Calculated properties

[DFT (r2SCAN)] amorphous In-Ga-Zn oxide (In:Ga:Zn = 3:2:1), In atom (with a share of the trapped electrons; neighbours O at 2.14, 2.17, 2.21 and 2.37 Å; nearest metal Ga at 2.63 Å; 2.1 Å from the defect) at an O vacancy holding one H (charge -1; as H on metal; the missing O was bonded to 2 In, 1 Ga and 1 Zn; nearest metals Ga at 1.6 Å, In at 2.1 Å, In at 2.2 Å, Zn at 2.9 Å and Zn at 3.0 Å) (remark: not checked against measurements; a learned potential made the glass; it may ionize in a larger cell; metals trap two of the electrons, and in HSE06 such forms are almost never as stable as charge +1; without the cell's charged background, about 0.2 eV higher per unit of positive charge; with the core hole its sign may differ): In 1s BE shift (initial state only) vs. mean In BE of the defect-free film = -0.13 eV, In 1s BE shift (initial state only, same atom, defective minus pristine) = -0.29 eV
[DFT (r2SCAN)] In-Zn-O in the amorphous phase (In:Zn at. ratio 2:1), In atom (with a share of the trapped electrons; neighbours O at 2.10, 2.12, 2.15 and 2.16 Å; nearest metal In at 2.80 Å; 2.28 Å from the defect) at an O vacancy (charge 0; the missing O was bonded to 3 In; nearest metals In at 1.7 Å, In at 2.3 Å, In at 2.5 Å, In at 3.0 Å and In at 3.2 Å) (remark: not checked against measurements; a learned potential made the glass; the structure isn't a minimum in HSE06; with the core hole its sign may differ): In 1s BE shift (initial state only) vs. mean In BE of the defect-free film = 0.29 eV, In 1s BE shift (initial state only, same atom, defective minus pristine) = 0.38 eV
[DFT (r2SCAN)] a-In–Ga–Zn–O with cation ratio In:Ga:Zn = 5:1:6, In atom (bonded to 6 O; 3.61 Å from the defect) at an O vacancy holding one H (charge -1; as H on metal; the missing O was bonded to 1 In and 2 Zn; nearest metals Zn at 1.9 Å, Zn at 2.0 Å, In at 2.4 Å, In at 2.7 Å and Zn at 2.8 Å) (remark: not checked against measurements; a learned potential made the glass; metals trap two of the electrons, and in HSE06 such forms are almost never as stable as charge +1; without the cell's charged background, about 0.2 eV higher per unit of positive charge; with the core hole its sign may differ): In 1s BE shift (initial state only) vs. mean In BE of the defect-free film = -0.05 eV, In 1s BE shift (initial state only, same atom, defective minus pristine) = 0.07 eV
[DFT (r2SCAN)] amorphous In2O3, In atom (bonded to 5 O; 2.87 Å from the defect) at interstitial H (charge +1; as a hydroxyl; nearest metals In at 2.6 Å, In at 2.7 Å, In at 2.8 Å, In at 2.9 Å and In at 2.9 Å) (remark: not checked against measurements; a learned potential made the glass; without the cell's charged background, about 0.2 eV higher per unit of positive charge; with the core hole its sign may differ): In 1s BE shift (initial state only) vs. mean In BE of the defect-free film = 0.19 eV, In 1s BE shift (initial state only, same atom, defective minus pristine) = 0.33 eV
[DFT (r2SCAN)] a-InGaZnO4 (cooling rate 3 K/ps), In atom (bonded to 6 O; 3.51 Å from the defect) at an O vacancy with one H 3.4 Å away (charge -1; as H on metal; the missing O was bonded to 2 Ga and 2 Zn; the metals nearest to the vacant site are Zn at 1.3 Å, Zn at 1.6 Å, Ga at 2.3 Å, In at 2.8 Å and Ga at 3.2 Å) (remark: not checked against measurements; a learned potential made the glass; it may ionize in a larger cell; metals trap two of the electrons, and in HSE06 such forms are almost never as stable as charge +1; without the cell's charged background, about 0.2 eV higher per unit of positive charge; with the core hole its sign may differ): In 1s BE shift (initial state only) vs. mean In BE of the defect-free film = -0.72 eV, In 1s BE shift (initial state only, same atom, defective minus pristine) = -0.33 eV
[DFT (r2SCAN)] a-In–Ga–Zn–O with cation ratio In:Ga:Zn = 4:1:1, In atom (bonded to 5 O and 1 H; to 6 O without the defect; 1.84 Å from the defect) at interstitial H (charge -1; as H on metal; nearest metals Zn at 1.8 Å, In at 1.8 Å, Zn at 3.2 Å, Ga at 3.4 Å and Ga at 3.7 Å) (remark: not checked against measurements; a learned potential made the glass; usually not the lowest form at this charge; includes a lasting rearrangement of the glass; without the cell's charged background, about 0.2 eV higher per unit of positive charge; with the core hole its sign may differ): In 1s BE shift (initial state only) vs. mean In BE of the defect-free film = -0.23 eV, In 1s BE shift (initial state only, same atom, defective minus pristine) = 0.36 eV
[DFT (r2SCAN)] amorphous In-Zn oxide (In:Zn = 1:2), In atom (bonded to 5 O; 2.98 Å from the defect) at an O vacancy holding one H (charge -1; as H on metal; the missing O was bonded to 5 Zn; nearest metals Zn at 1.8 Å, Zn at 1.9 Å, Zn at 2.1 Å, Zn at 2.2 Å and Zn at 2.3 Å) (remark: not checked against measurements; a learned potential made the glass; it may ionize in a larger cell; metals trap two of the electrons, and in HSE06 such forms are almost never as stable as charge +1; without the cell's charged background, about 0.2 eV higher per unit of positive charge; with the core hole its sign may differ): In 1s BE shift (initial state only) vs. mean In BE of the defect-free film = 0.27 eV, In 1s BE shift (initial state only, same atom, defective minus pristine) = 0.04 eV
[DFT (r2SCAN)] a-In–Ga–Zn–O with cation ratio In:Ga:Zn = 2:1:3, In atom (with a share of the trapped electrons; neighbours O at 2.08, 2.12 and 2.31 Å; nearest metal Zn at 2.61 Å; 1.79 Å from the defect) at an O vacancy holding one H (charge -1; as H on metal; the missing O was bonded to 2 In and 2 Zn; nearest metals Zn at 1.7 Å, In at 1.8 Å, Zn at 2.0 Å, In at 2.4 Å and In at 3.5 Å) (remark: not checked against measurements; a learned potential made the glass; it may ionize in a larger cell; metals trap two of the electrons, and in HSE06 such forms are almost never as stable as charge +1; without the cell's charged background, about 0.2 eV higher per unit of positive charge; with the core hole its sign may differ): In 1s BE shift (initial state only) vs. mean In BE of the defect-free film = -0.11 eV, In 1s BE shift (initial state only, same atom, defective minus pristine) = 0.12 eV
[DFT (r2SCAN)] amorphous In-Ga-Zn oxide (In:Ga:Zn = 10:1:1), In atom (bonded to 5 O; 3.06 Å from the defect) at interstitial H (charge -1; as H on metal; nearest metals In at 1.7 Å, In at 2.0 Å, In at 3.1 Å, In at 3.5 Å and Ga at 3.7 Å) (remark: not checked against measurements; a learned potential made the glass; usually not the lowest form at this charge; without the cell's charged background, about 0.2 eV higher per unit of positive charge; with the core hole its sign may differ): In 1s BE shift (initial state only) vs. mean In BE of the defect-free film = -0.20 eV, In 1s BE shift (initial state only, same atom, defective minus pristine) = -0.01 eV
[DFT (r2SCAN)] In-Ga-O in the amorphous phase (In:Ga at. ratio 3:1), In atom (bonded to 5 O; to 6 O without the defect; 2.82 Å from the defect) at an O vacancy (charge +2; the missing O was bonded to 3 In and 1 Ga; nearest metals Ga at 2.0 Å, In at 2.3 Å, In at 2.7 Å, In at 2.8 Å and In at 3.1 Å) (remark: not checked against measurements; a learned potential made the glass; without the cell's charged background, about 0.2 eV higher per unit of positive charge; with the core hole its sign may differ): In 1s BE shift (initial state only) vs. mean In BE of the defect-free film = 0.20 eV, In 1s BE shift (initial state only, same atom, defective minus pristine) = 0.12 eV
[DFT (r2SCAN)] a-In–Ga–Zn–O with cation ratio In:Ga:Zn = 2:1:2, In atom (bonded to 5 O; 2.76 Å from the defect) at interstitial H (charge +1; as a hydroxyl; nearest metals Zn at 2.5 Å, In at 2.7 Å, Zn at 2.7 Å, In at 2.8 Å and In at 3.5 Å) (remark: not checked against measurements; a learned potential made the glass; includes a lasting rearrangement of the glass; without the cell's charged background, about 0.2 eV higher per unit of positive charge; with the core hole its sign may differ): In 1s BE shift (initial state only) vs. mean In BE of the defect-free film = 0.21 eV, In 1s BE shift (initial state only, same atom, defective minus pristine) = -0.02 eV
[DFT (r2SCAN)] a-In–Ga–Zn–O with cation ratio In:Ga:Zn = 3:1:1, In atom (bonded to 5 O; 3.75 Å from the defect) at interstitial H (charge +1; as a hydroxyl; nearest metals Ga at 2.4 Å, Zn at 2.4 Å, Zn at 2.7 Å, In at 3.0 Å and In at 3.2 Å) (remark: not checked against measurements; a learned potential made the glass; without the cell's charged background, about 0.2 eV higher per unit of positive charge; with the core hole its sign may differ): In 1s BE shift (initial state only) vs. mean In BE of the defect-free film = 0.43 eV, In 1s BE shift (initial state only, same atom, defective minus pristine) = 0.12 eV
[DFT (r2SCAN)] In-Zn-O in the amorphous phase (In:Zn at. ratio 5:1), In atom (bonded to 5 O; to 6 O without the defect; 2.63 Å from the defect) at an O vacancy (charge +2; the missing O was bonded to 3 In; nearest metals In at 2.5 Å, In at 2.6 Å, In at 2.6 Å, In at 3.4 Å and In at 3.4 Å) (remark: not checked against measurements; a learned potential made the glass; without the cell's charged background, about 0.2 eV higher per unit of positive charge; with the core hole its sign may differ): In 1s BE shift (initial state only) vs. mean In BE of the defect-free film = 0.69 eV, In 1s BE shift (initial state only, same atom, defective minus pristine) = 0.43 eV
[DFT (r2SCAN)] In-Zn-O in the amorphous phase (In:Zn at. ratio 1:3), In atom (with a share of the trapped electrons; neighbours O at 2.16, 2.21, 2.25 and 2.45 Å; nearest metal In at 2.89 Å; 2.93 Å from the defect) at interstitial H (charge -1; as a hydroxyl; nearest metals Zn at 2.4 Å, Zn at 2.9 Å, In at 2.9 Å, Zn at 2.9 Å and In at 3.0 Å) (remark: not checked against measurements; a learned potential made the glass; it may ionize in a larger cell; metals trap two of the electrons, and in HSE06 such forms are almost never as stable as charge +1; includes a lasting rearrangement of the glass; without the cell's charged background, about 0.2 eV higher per unit of positive charge; with the core hole its sign may differ): In 1s BE shift (initial state only) vs. mean In BE of the defect-free film = 0.19 eV, In 1s BE shift (initial state only, same atom, defective minus pristine) = 0.06 eV
[DFT (r2SCAN)] In-Ga-O in the amorphous phase (In:Ga at. ratio 1:2), In atom (bonded to 5 O and 1 H; to 6 O without the defect; 1.93 Å from the defect) at interstitial H (charge -1; as H on metal; nearest metals Ga at 1.7 Å, In at 1.9 Å, Ga at 3.0 Å, Ga at 3.3 Å and In at 3.3 Å) (remark: not checked against measurements; a learned potential made the glass; usually not the lowest form at this charge; without the cell's charged background, about 0.2 eV higher per unit of positive charge; with the core hole its sign may differ): In 1s BE shift (initial state only) vs. mean In BE of the defect-free film = 0.48 eV, In 1s BE shift (initial state only, same atom, defective minus pristine) = 0.29 eV
[DFT (r2SCAN)] In-Zn-O in the amorphous phase (In:Zn at. ratio 1:5), In atom (bonded to 6 O; to 5 O without the defect; 3.50 Å from the defect) at interstitial H (charge -1; as a hydroxyl; nearest metals Zn at 2.4 Å, Zn at 2.6 Å, Zn at 2.7 Å, Zn at 2.9 Å and Zn at 3.0 Å) (remark: not checked against measurements; a learned potential made the glass; it may ionize in a larger cell; metals trap two of the electrons, and in HSE06 such forms are almost never as stable as charge +1; without the cell's charged background, about 0.2 eV higher per unit of positive charge; with the core hole its sign may differ): In 1s BE shift (initial state only) vs. mean In BE of the defect-free film = -0.29 eV, In 1s BE shift (initial state only, same atom, defective minus pristine) = -0.36 eV
[DFT (r2SCAN)] In-Ga-O in the amorphous phase (In:Ga at. ratio 2:1), In atom (bonded to 6 O; 3.78 Å from the defect) at interstitial H (charge -1; as H on metal; nearest metals In at 1.8 Å, In at 1.9 Å, In at 2.9 Å, In at 3.0 Å and Ga at 3.7 Å) (remark: not checked against measurements; a learned potential made the glass; usually not the lowest form at this charge; without the cell's charged background, about 0.2 eV higher per unit of positive charge; with the core hole its sign may differ): In 1s BE shift (initial state only) vs. mean In BE of the defect-free film = -0.35 eV, In 1s BE shift (initial state only, same atom, defective minus pristine) = -0.07 eV
[DFT (r2SCAN)] amorphous In-Ga-Zn oxide (In:Ga:Zn = 1:3:6), In atom (bonded to 5 O; 3.40 Å from the defect) at interstitial H (charge +1; as a hydroxyl; nearest metals Zn at 2.3 Å, Ga at 2.5 Å, Ga at 2.6 Å, Zn at 2.7 Å and Ga at 3.1 Å) (remark: not checked against measurements; a learned potential made the glass; without the cell's charged background, about 0.2 eV higher per unit of positive charge; with the core hole its sign may differ): In 1s BE shift (initial state only) vs. mean In BE of the defect-free film = 0.00 eV, In 1s BE shift (initial state only, same atom, defective minus pristine) = 0.07 eV
[DFT (r2SCAN)] a-In–Ga–Zn–O with cation ratio In:Ga:Zn = 5:1:3, In atom (bonded to 5 O; 3.86 Å from the defect) at an O vacancy (charge +2; the missing O was bonded to 2 In and 1 Ga; nearest metals In at 1.4 Å, In at 2.5 Å, Zn at 2.9 Å, Ga at 3.0 Å and Zn at 3.3 Å) (remark: not checked against measurements; a learned potential made the glass; includes a lasting rearrangement of the glass; without the cell's charged background, about 0.2 eV higher per unit of positive charge; with the core hole its sign may differ): In 1s BE shift (initial state only) vs. mean In BE of the defect-free film = -0.46 eV, In 1s BE shift (initial state only, same atom, defective minus pristine) = -0.20 eV
[DFT (r2SCAN)] amorphous In-Ga-Zn oxide (In:Ga:Zn = 4:2:3), In atom (bonded to 6 O; 3.86 Å from the defect) at an O vacancy holding one H (charge -1; as H on metal; the missing O was bonded to 1 In, 1 Ga and 1 Zn; nearest metals Ga at 1.8 Å, Zn at 2.5 Å, In at 2.6 Å, Zn at 3.0 Å and In at 3.5 Å) (remark: not checked against measurements; a learned potential made the glass; it may ionize in a larger cell; metals trap two of the electrons, and in HSE06 such forms are almost never as stable as charge +1; without the cell's charged background, about 0.2 eV higher per unit of positive charge; with the core hole its sign may differ): In 1s BE shift (initial state only) vs. mean In BE of the defect-free film = -0.20 eV, In 1s BE shift (initial state only, same atom, defective minus pristine) = 0.03 eV
[DFT (r2SCAN)] amorphous In-Zn oxide (In:Zn = 1:1), In atom (bonded to 6 O; 2.56 Å from the defect) at interstitial H (charge +1; as a hydroxyl; nearest metals In at 2.6 Å, In at 2.6 Å, In at 2.8 Å, Zn at 2.9 Å and Zn at 3.1 Å) (remark: not checked against measurements; a learned potential made the glass; without the cell's charged background, about 0.2 eV higher per unit of positive charge; with the core hole its sign may differ): In 1s BE shift (initial state only) vs. mean In BE of the defect-free film = 0.16 eV, In 1s BE shift (initial state only, same atom, defective minus pristine) = 0.18 eV
[DFT (r2SCAN)] a-In–Ga–Zn–O with cation ratio In:Ga:Zn = 1:1:2, In atom (bonded to 5 O; 3.69 Å from the defect) at interstitial H (charge -1; as H on metal; nearest metals Ga at 1.7 Å, Zn at 2.2 Å, In at 2.2 Å, Zn at 2.8 Å and In at 3.1 Å) (remark: not checked against measurements; a learned potential made the glass; usually not the lowest form at this charge; without the cell's charged background, about 0.2 eV higher per unit of positive charge; with the core hole its sign may differ): In 1s BE shift (initial state only) vs. mean In BE of the defect-free film = 0.17 eV, In 1s BE shift (initial state only, same atom, defective minus pristine) = -0.10 eV
[DFT (r2SCAN)] a-In–Ga–Zn–O with cation ratio In:Ga:Zn = 1:4:1, In atom (bonded to 6 O; 2.99 Å from the defect) at interstitial H (charge -1; as H on metal; nearest metals In at 1.9 Å, In at 2.1 Å, Ga at 2.8 Å, In at 3.0 Å and Ga at 3.0 Å) (remark: not checked against measurements; a learned potential made the glass; usually not the lowest form at this charge; without the cell's charged background, about 0.2 eV higher per unit of positive charge; with the core hole its sign may differ): In 1s BE shift (initial state only) vs. mean In BE of the defect-free film = -0.06 eV, In 1s BE shift (initial state only, same atom, defective minus pristine) = 0.04 eV
[DFT (r2SCAN)] a-In–Ga–Zn–O with cation ratio In:Ga:Zn = 2:3:1, In atom (bonded to 6 O; 2.86 Å from the defect) at interstitial H (charge -1; as a hydroxyl; nearest metals In at 2.6 Å, Ga at 2.8 Å, In at 2.9 Å, Ga at 3.0 Å and In at 3.1 Å) (remark: not checked against measurements; a learned potential made the glass; metals trap two of the electrons, and in HSE06 such forms are almost never as stable as charge +1; includes a lasting rearrangement of the glass; without the cell's charged background, about 0.2 eV higher per unit of positive charge; with the core hole its sign may differ): In 1s BE shift (initial state only) vs. mean In BE of the defect-free film = 0.08 eV, In 1s BE shift (initial state only, same atom, defective minus pristine) = -0.06 eV